Formula	System	Method	Remark	Result
hydroxylated α-Al2O3(0001) surface with 15.3 bridging OH groups per nm²	C atom (in C6H16HfN2; bonded to 3 H and N; one of 2 alike) of the adsorbed product of the step O-H* + O-Hf(NEtMe)3* → (O)2Hf(NEtMe)2* + HNEtMe (earlier: Hf(NEtMe)4 binds at O-H and loses NEtMe as HNEtMe), at a coverage of 0.73/nm²	r2SCAN+rVV10	the product may have lower forms	d_min(C–H) 1.09 Å; longest C–H bond 1.11 Å; bond length d(C-N) 1.45 Å; z coordinate relative to the highest non-hydrogen atom of the slab without adsorbate 3.0 Å
Ru(0001) with one hcp-bound O atom per four top-layer Ru atoms (2×2 periodicity)	C atom (bonded to 3 H and C; one of 3 alike) of intact adsorbed AlEt3, at a coverage of 0.99/nm²	r2SCAN+rVV10	-	d_min(C–H) 1.09 Å; longest C–H bond 1.14 Å; interatomic distance between bonded C atoms 1.52 Å; z coordinate relative to the highest non-hydrogen atom of the slab without adsorbate 1.7 Å